Simulation summary

According to rev-vdW-DF2, an ultrathin sheet of GeSc2SeTe3 (+0.5% biaxial strain in its plane) (remark: doubtful) has an E_vac − E_VBM of 4.9 eV.
At the DFT-PBEsol level, an ultrathin sheet of GeSSe (remark: doubtful) shows an E_vac − E_VBM of 5.9 eV.
According to PW91, an ultrathin sheet of Ge2BiSb3Te8 (+2.25% biaxial strain in its plane) (remark: doubtful) has an E_vac − E_VBM of 4.7 eV.
At the HSE06@PBE level, a sheet of In6TeS5 (+1.5% uniaxial strain along a shortest lattice vector, other dimensions held) (remark: doubtful) shows an E_vac − E_VBM of 6.7 eV.
According to HSE06+D3(BJ), an ultrathin sheet of CdSnCl6 has an E_vac − E_VBM of 9.0 eV.
According to DFT-PBE, an ultrathin sheet of AlPS4 (on the lattice of CrPS4) has an E_vac − E_VBM of 6.2 eV.
According to DFT (r2SCAN), an ultrathin sheet of MoS3 (remark: doubtful: the cells may differ in a second way, such as a distortion that only some of them made, so their differences needn't come from the stated change) has an E_vac − E_VBM of 6.8 eV.
According to DFT-PBE, an ultrathin sheet of BiSb3Te6 has an E_vac − E_VBM of 5.1 eV.